DFT results

We ran PBEsol+DMFT on HfPtNi4 [F-43m] and found that its largest persistent d-electron local moment in the paramagnet is 0.142 μ_B, its max. instantaneous d moment is 1.026 μ_B and its mass enhancement m*/m is 1.537.
We ran PBEsol on magnesium carbodiimide [R-3m] (under uniaxial strain of -1% in the [0001] direction) and found that its V/N is 10.8 Å^3/atom.
We ran PBEsol on Zr2SiC [P6_3/mmc] ((0001) plane strained biaxially by -0.5%) and found that its density of electronic states g(E) within roughly 0.2 eV on either side of the Fermi level is 0.337 states/eV per atom, its E_strain is 0.759 meV/atom and its average in-plane normal stress (+ tensile, − compressive) is -1.460 GPa.
We ran r2SCAN on BaV3O8 [C2/m] and found that its mean distance d_avg of the 6 nearest atoms from the Ba site is 2.778 angstrom.